Simulation summary

amorphous In-Ga-Zn-O (In:Ga:Zn = 2:3:1), In atom (bonded to 5 O; to 4 O without the defect; 2.59 Å from the defect) at interstitial H (charge +1; as a hydroxyl; nearest metals Ga at 2.3 Å, Zn at 2.5 Å, In at 2.6 Å, Ga at 3.0 Å and In at 3.2 Å)
functional: LAK on r²SCAN geometries
remark: such values missed their lab check, which had only other elements; a learned potential made the glass
C_Q (e²qQ/h) of ¹¹⁵In: -214 MHz

amorphous In-Zn oxide (In:Zn = 1:2), In atom (bonded to 6 O; 2.85 Å from the defect) at interstitial H (charge -1; as H on metal; nearest metals In at 1.9 Å, In at 2.0 Å, Zn at 2.8 Å, In at 2.9 Å and Zn at 3.1 Å)
functional: r²SCAN
remark: such values missed their lab check, which had only other elements; a learned potential made the glass; usually not the lowest form at this charge; the sign means little, as η is near 1
C_Q (e²qQ/h) of ¹¹⁵In: 351 MHz
quadrupolar asymmetry parameter η$_{Q}$: 0.90